First-principles data

Compound  System  Functional  Remark  Energetically favored charge state with EF at the VBM of silicon [e]  Equilibrium defect charge for the Fermi level at EC of Si [e]
H interstitial near the Si(001) interface with SiO₂  7.1 Å from interface 1 into the Si, q = +1: bonded to 2 Si, q = -1: bonded to 1 Si  TASK  one site in one model; shallow levels aren't counted; its depth differs with its charge  1  -1